{"compound": "zirconium rhodium silicide (ZrRh6Si4)", "space_group": "P-6m2", "method": "r2SCAN", "worst-axis resistivity scaling figure of merit ρ0 × λ [×10⁻¹⁶ Ω m²]": 22.1}
{"compound": "V-Rh-Zn compound VRh2Zn", "space_group": "P4/mmm", "method": "r2SCAN", "worst-axis resistivity scaling figure of merit ρ0 × λ [×10⁻¹⁶ Ω m²]": 14.8, "spin polarization of the current [%]": 68}
{"compound": "Sr-Ni-Ru-Ga compound SrNiRuGa2", "space_group": "I-4m2", "method": "r2SCAN", "worst-axis resistivity scaling figure of merit ρ0 × λ [×10⁻¹⁶ Ω m²]": 88.1}
{"compound": "Mg-Ir-Ag compound Mg8IrAg2", "space_group": "C2/m", "method": "r2SCAN", "worst-axis resistivity scaling figure of merit ρ0 × λ [×10⁻¹⁶ Ω m²]": 19.8}
{"compound": "PdIrTe3", "space_group": "Cmc21", "method": "r2SCAN", "worst-axis resistivity scaling figure of merit ρ0 × λ [×10⁻¹⁶ Ω m²]": 23.3}
{"compound": "Eu-Au-In compound EuAuIn4", "space_group": "Cmcm", "method": "r2SCAN", "worst-axis resistivity scaling figure of merit ρ0 × λ [×10⁻¹⁶ Ω m²]": 27.8}
{"compound": "Mg2IrAl3", "space_group": "R-3m", "method": "r2SCAN", "worst-axis resistivity scaling figure of merit ρ0 × λ [×10⁻¹⁶ Ω m²]": 17.6}
{"compound": "Zn-In compound Zn2In3", "space_group": "P63/mmc", "method": "r2SCAN", "worst-axis resistivity scaling figure of merit ρ0 × λ [×10⁻¹⁶ Ω m²]": 13.3}
{"compound": "V-Co-Pt compound V2Co3Pt4", "space_group": "C2/m", "method": "r2SCAN", "worst-axis resistivity scaling figure of merit ρ0 × λ [×10⁻¹⁶ Ω m²]": 16.7, "spin polarization of the current [%]": 12}
{"compound": "Ag-Ga-Al compound Ag2Ga4Al3", "space_group": "C2/m", "method": "r2SCAN", "worst-axis resistivity scaling figure of merit ρ0 × λ [×10⁻¹⁶ Ω m²]": 16.9}
{"compound": "niobium manganese boride (NbMnB2)", "space_group": "Pnma", "method": "r2SCAN", "worst-axis resistivity scaling figure of merit ρ0 × λ [×10⁻¹⁶ Ω m²]": 32.5}
{"compound": "CaLa8Co4", "space_group": "C2/m", "method": "r2SCAN", "worst-axis resistivity scaling figure of merit ρ0 × λ [×10⁻¹⁶ Ω m²]": 44.6}
{"compound": "magnesium rhodium phosphide (MgRhP)", "space_group": "P-62m", "method": "r2SCAN", "worst-axis resistivity scaling figure of merit ρ0 × λ [×10⁻¹⁶ Ω m²]": 101}
{"compound": "La-Pd-Cu compound La3Pd2Cu4", "space_group": "C2/m", "method": "r2SCAN", "worst-axis resistivity scaling figure of merit ρ0 × λ [×10⁻¹⁶ Ω m²]": 19.3}
{"compound": "ytterbium nickel germanide (YbNiGe2)", "space_group": "Immm", "method": "r2SCAN", "worst-axis resistivity scaling figure of merit ρ0 × λ [×10⁻¹⁶ Ω m²]": 44.7}
{"compound": "Nb-V-Ga compound NbV2Ga2", "space_group": "C2/m", "method": "r2SCAN", "worst-axis resistivity scaling figure of merit ρ0 × λ [×10⁻¹⁶ Ω m²]": 26.3}
{"compound": "Ti-Pd-Al compound Ti4Pd5Al", "space_group": "Pmmm", "method": "r2SCAN", "worst-axis resistivity scaling figure of merit ρ0 × λ [×10⁻¹⁶ Ω m²]": 36.4}
{"compound": "La4P3Cl", "space_group": "Cmmm", "method": "r2SCAN+rVV10", "worst-axis resistivity scaling figure of merit ρ0 × λ [×10⁻¹⁶ Ω m²]": 25.6}
{"compound": "Sc-Pt-Ga compound ScPt2Ga", "space_group": "Cmcm", "method": "r2SCAN", "worst-axis resistivity scaling figure of merit ρ0 × λ [×10⁻¹⁶ Ω m²]": 25.2}
{"compound": "Hf-Zn-In compound Hf4ZnIn2", "space_group": "Cmmm", "method": "r2SCAN", "worst-axis resistivity scaling figure of merit ρ0 × λ [×10⁻¹⁶ Ω m²]": 56.7}
{"compound": "Nb-Zn compound NbZn16", "space_group": "Cmcm", "method": "r2SCAN", "worst-axis resistivity scaling figure of merit ρ0 × λ [×10⁻¹⁶ Ω m²]": 36.3}
{"compound": "Mn-Ni-Rh compound MnNi6Rh2", "space_group": "C2/m", "method": "r2SCAN", "worst-axis resistivity scaling figure of merit ρ0 × λ [×10⁻¹⁶ Ω m²]": 11.7, "spin polarization of the current [%]": 58}
{"compound": "Ca-Ag-Au-Zn compound Ca2AgAu2Zn", "space_group": "Ibam", "method": "r2SCAN", "worst-axis resistivity scaling figure of merit ρ0 × λ [×10⁻¹⁶ Ω m²]": 29.8}
{"compound": "Zr-Pd-Pt compound Zr2Pd3Pt3", "space_group": "Pmmm", "method": "r2SCAN", "worst-axis resistivity scaling figure of merit ρ0 × λ [×10⁻¹⁶ Ω m²]": 73.5}